Simulation summary

formula & space group & method & result \\
\hline
La$_2$RhPt$_4$Ga$_3$ & P-4m2, no. 115 & r²SCAN & mean La Bader volume 20.6 Å³; mean Rh Bader volume 18.7 Å³; mean Pt Bader volume 22.7 Å³; mean Ga Bader volume 13.8 Å³ \\
ClCrLaO$_{4}$ & No. 12 & r²SCAN & mean La Bader volume 18.6 Å³; mean Cr Bader volume 7.2 Å³; mean Cl Bader volume 31.6 Å³; mean O Bader volume 16.6 Å³ \\
La2Sc3Sn4 & P21/c & r²SCAN & mean La Bader volume 24.8 Å³; mean Sc Bader volume 13.6 Å³; mean Sn Bader volume 38.4 Å³ \\
RbLaTe4 & P4/nbm & r2SCAN+rVV10 & mean Rb Bader volume 29.9 Å³; mean La Bader volume 23.0 Å³; mean Te Bader volume 42.6 Å³ \\
Cu$_2$Ag$_3$Zn$_4$ & C2/m, no. 12 & r²SCAN & mean Cu Bader volume 12.8 Å³; mean Ag Bader volume 17.0 Å³; mean Zn Bader volume 13.3 Å³ \\
YTiSbO$_6$ & P-31c, no. 163 & r²SCAN & mean Y Bader volume 12.9 Å³; mean Ti Bader volume 6.8 Å³; mean Sb Bader volume 8.8 Å³; mean O Bader volume 14.0 Å³ \\
Hf$_2$Cr$_2$Si$_2$C & C2/m, no. 12 & r²SCAN & mean Hf Bader volume 13.4 Å³; mean Cr Bader volume 11.1 Å³; mean Si Bader volume 18.3 Å³; mean C Bader volume 12.5 Å³ \\
La2AuAl3 & P63/mmc & r²SCAN & mean La Bader volume 23.1 Å³; mean Au Bader volume 30.6 Å³; mean Al Bader volume 18.2 Å³ \\
Mn$_4$O$_7$F & P2$_1$, no. 4 & r2SCAN+U & mean Mn Bader volume 6.9 Å³; mean O Bader volume 11.0 Å³; mean F Bader volume 10.4 Å³ \\
BaPdZrSe$_3$ & P2$_1$/m, no. 11 & r2SCAN+rVV10 & mean Ba Bader volume 26.0 Å³; mean Pd Bader volume 19.4 Å³; mean Zr Bader volume 13.5 Å³; mean Se Bader volume 29.1 Å³ \\
Mn$_2$Pt$_3$Zn & P4/mmm, no. 123 & r²SCAN & mean Mn Bader volume 10.2 Å³; mean Pt Bader volume 18.8 Å³; mean Zn Bader volume 10.2 Å³ \\
NbCo$_4$Ga & F-43m, no. 216 & r²SCAN & mean Nb Bader volume 13.8 Å³; mean Co Bader volume 11.8 Å³; mean Ga Bader volume 13.8 Å³ \\
Ti$_4$InC$_2$Bi & P-6m2, no. 187 & r²SCAN & mean Ti Bader volume 10.2 Å³; mean In Bader volume 26.9 Å³; mean C Bader volume 14.3 Å³; mean Bi Bader volume 27.4 Å³ \\
Ga2S3 & C2/m & r2SCAN+rVV10 & mean Ga Bader volume 12.4 Å³; mean S Bader volume 28.8 Å³ \\
C$_{12}$H$_{17}$NO$_4$ & P-1, no. 2 & r2SCAN+rVV10 & mean C Bader volume 8.9 Å³; mean H Bader volume 6.0 Å³; mean O Bader volume 15.4 Å³; mean N Bader volume 7.1 Å³ \\
LaRuGa$_6$ & P4/mmm, no. 123 & r²SCAN & mean La Bader volume 23.0 Å³; mean Ru Bader volume 20.3 Å³; mean Ga Bader volume 17.9 Å³ \\
Ba$_2$MgAg$_6$In & C2/m, no. 12 & r²SCAN & mean Ba Bader volume 31.1 Å³; mean Mg Bader volume 9.4 Å³; mean Ag Bader volume 28.7 Å³; mean In Bader volume 28.6 Å³ \\
eriochalcite (CuCl$_2$·2H$_2$O) & - & r2SCAN+U+rVV10 & mean Cu Bader volume 10.3 Å³; mean O Bader volume 16.4 Å³; mean H Bader volume 1.9 Å³; mean Cl Bader volume 27.9 Å³ \\
ScMg2Zn6 & P6/mmm & r²SCAN & mean Sc Bader volume 11.7 Å³; mean Mg Bader volume 6.4 Å³; mean Zn Bader volume 21.0 Å³ \\
Heusler Co$_2$ZnGe & - & r²SCAN & mean Co Bader volume 11.3 Å³; mean Zn Bader volume 10.2 Å³; mean Ge Bader volume 13.2 Å³ \\
Cu$_8$ZnIn$_3$ & R3m, no. 160 & r²SCAN & mean Cu Bader volume 13.0 Å³; mean Zn Bader volume 13.9 Å³; mean In Bader volume 17.5 Å³ \\
ZnFeF5·2H2O & Imma & r2SCAN+U & mean Zn Bader volume 8.6 Å³; mean Fe Bader volume 7.2 Å³; mean O Bader volume 16.4 Å³; mean H Bader volume 1.8 Å³; mean F Bader volume 14.1 Å³ \\
Li$_4$SrBr$_6$ & Cmcm, no. 63 & r²SCAN & mean Li Bader volume 4.0 Å³; mean Sr Bader volume 19.1 Å³; mean Br Bader volume 37.8 Å³ \\
Sr$_4$ZnSi$_3$ & Pmm2, no. 25 & r²SCAN & mean Sr Bader volume 22.3 Å³; mean Zn Bader volume 33.6 Å³; mean Si Bader volume 35.9 Å³ \\
BaSrNi & C2/m, no. 12 & r2SCAN+rVV10 & mean Ba Bader volume 45.3 Å³; mean Sr Bader volume 42.0 Å³; mean Ni Bader volume 31.3 Å³ \\
CaGeTe$_2$ & Pm, no. 6 & r2SCAN+rVV10 & mean Ca Bader volume 14.5 Å³; mean Ge Bader volume 22.9 Å³; mean Te Bader volume 42.3 Å³ \\
Cu$_2$HgS$_2$SnTe$_2$ & Fmm2, #42 & r2SCAN+rVV10 & mean Cu Bader volume 15.5 Å³; mean Hg Bader volume 26.4 Å³; mean Sn Bader volume 22.5 Å³; mean Te Bader volume 35.2 Å³; mean S Bader volume 25.6 Å³ \\
BaSrAg$_2$Bi$_2$ & P-3m1, no. 164 & r2SCAN+rVV10 & mean Ba Bader volume 29.1 Å³; mean Sr Bader volume 20.5 Å³; mean Ag Bader volume 27.2 Å³; mean Bi Bader volume 40.9 Å³ \\
Na$_3$Sc$_3$ZrS$_8$ & R-3m, no. 166 & r²SCAN & mean Na Bader volume 9.2 Å³; mean Sc Bader volume 10.1 Å³; mean Zr Bader volume 12.3 Å³; mean S Bader volume 31.3 Å³ \\
CaGaAl & P6$_3$mc, no. 186 & r²SCAN & mean Ca Bader volume 14.1 Å³; mean Ga Bader volume 31.4 Å³; mean Al Bader volume 19.5 Å³ \\
K$_3$FeCl$_5$ & I422, no. 97 & r2SCAN+U+rVV10 & mean K Bader volume 20.9 Å³; mean Fe Bader volume 13.2 Å³; mean Cl Bader volume 33.3 Å³ \\
Ni3Pt & I4/mmm & r²SCAN & mean Ni Bader volume 10.3 Å³; mean Pt Bader volume 16.7 Å³ \\